* Cu monomer on Ru(0001) with a quarter of the first-layer atoms replaced by Ge: r2SCAN+rVV10 (remark: this method missed its lab check on metal adatoms; the slab's magnetism may be an artefact; the added element's arrangement is assumed) energy of adsorption from the free atom (negative for stable adsorption) -3.296 eV
* a single Al adatom on bare tetragonal W2N(001), of the β-Mo2N type: rev-vdW-DF2 (remark: the same calculation in r2SCAN+rVV10 missed its lab check on metal adatoms; the surface is metastable, as it has a lower form) energy of adsorption from the free atom (negative for stable adsorption) -4.098 eV
* Mo monomer on Ta(110) with a quarter of the first-layer atoms replaced by Ni: RPBE (remark: the same calculation in r2SCAN+rVV10 missed its lab check on metal adatoms; the added element's arrangement is assumed) energy of adsorption from the free atom (negative for stable adsorption) -4.683 eV
* isolated Co adatom on O-terminated TiN(111) (a full O monolayer in place of the next N layer): r2SCAN+rVV10 (remark: this method missed its lab check on metal adatoms; an idealized termination) energy of adsorption from the free atom (negative for stable adsorption) -2.859 eV
* W adatom on W(211): RPBE (remark: the same calculation in r2SCAN+rVV10 missed its lab check on metal adatoms) energy of adsorption from the free atom (negative for stable adsorption) -6.770 eV
* individual ruthenium adatom on a two-monolayer pseudomorphic rhodium film on Ir(111): PBEsol (remark: the same calculation in r2SCAN+rVV10 missed its lab check on metal adatoms; functionals disagree on its spin; the added element's arrangement is assumed) energy of adsorption from the free atom (negative for stable adsorption) -5.703 eV
* lone Cl ad-atom directly on AlN(10-10), with no layer in between: HSE06+D3(BJ)//r2SCAN+rVV10 (remark: not checked against measurements) energy of adsorption from the free atom (negative for stable adsorption) -3.181 eV
* lone Ru ad-atom directly on InAs(110), with no layer in between: r2SCAN+rVV10 (remark: this method missed its lab check on metal adatoms; the adatom is metastable, as it's lower once it enters or rearranges the surface; functionals disagree on its spin) energy of adsorption from the free atom (negative for stable adsorption) -3.074 eV
* one adsorbed Cu atom on an Mg(0001) substrate: RPBE (remark: the same calculation in r2SCAN+rVV10 missed its lab check on metal adatoms) energy of adsorption from the free atom (negative for stable adsorption) -2.206 eV
* Ru monomer on Mo(110) with a quarter of the first-layer atoms replaced by Pd: PBEsol (remark: the same calculation in r2SCAN+rVV10 missed its lab check on metal adatoms; the added element's arrangement is assumed) energy of adsorption from the free atom (negative for stable adsorption) -7.059 eV
* isolated Cu adatom on Cu(100) carrying one I atom per four surface atoms: PBEsol (remark: the same calculation in r2SCAN+rVV10 missed its lab check on metal adatoms; the added element's arrangement is assumed) energy of adsorption from the free atom (negative for stable adsorption) -3.378 eV
* single Ru atom adsorbed on Si(111) with a monolayer of F (one atop each top-layer Si atom): r2SCAN+rVV10 (remark: this method missed its lab check on metal adatoms; it lies within the top layers, so is no ordinary adatom; may depend on the cell and k-mesh; an idealized termination) energy of adsorption from the free atom (negative for stable adsorption) -4.575 eV
* one adsorbed Mo atom on an Rh(110) substrate: PBEsol (remark: the same calculation in r2SCAN+rVV10 missed its lab check on metal adatoms; the adatom is metastable, as it's lower once it enters or rearranges the surface) energy of adsorption from the free atom (negative for stable adsorption) -6.495 eV
* a single W adatom on one layer of pseudomorphic Ag on Pt(111): r2SCAN+rVV10 (remark: this method missed its lab check on metal adatoms; the slab's magnetism may be an artefact; the added element's arrangement is assumed) energy of adsorption from the free atom (negative for stable adsorption) -2.585 eV
* a single Co adatom on Pd(111): PBEsol (remark: the same calculation in r2SCAN+rVV10 missed its lab check on metal adatoms) energy of adsorption from the free atom (negative for stable adsorption) -4.210 eV
* single Co adatom on bare α-quartz SiO2(0001), closed by siloxane bridges: r2SCAN+rVV10 (remark: this method missed its lab check on metal adatoms) energy of adsorption from the free atom (negative for stable adsorption) -0.339 eV